First-principles data

When the (110) surface of Fe2RuBe2Si3 (P4/mmm) (no spin) is calculated with r2SCAN, the electron work function is 4.76 eV.

When Zn2Sn3Te5 (R3m) is calculated with r2SCAN+rVV10, the E_f is -0.35 eV/atom.